Computed values

γ-H4NBr (space group P4/nmm), +0.75% uniaxial strain along [100] / rVV10 (remark: without LO-TO splitting) / top optical phonon: 3139 cm⁻¹ [experimental value: unstrained H4NBr (phase II, disordered cubic (CsCl type), P-43m): highest zone-centre phonon 3135 cm⁻¹ (single crystal, 300 K, F2 N-H stretch (nu3), highest Raman-active fundamental, Raman scattering)]
cubic ScLiRb2F6 (space group Fm-3m, No. 225) / PBEsol (remark: without LO-TO splitting) / top optical phonon: 493 cm⁻¹
tetragonal Zn3Ag2Ni (space group P4/mmm, No. 123) / SevenNet-0 (machine-learned potential) (remark: without LO-TO splitting) / top optical phonon: 189 cm⁻¹
orthorhombic Mg2Sr2SiGe (space group Pmc2_1, No. 26) / PBEsol (remark: without LO-TO splitting) / top optical phonon: 267 cm⁻¹